DFT results

wurtzite carborundum, wurtzite-type initial configuration
functional: DFT-PBE
energy relative to the P63mc phase: 3.78 meV per atom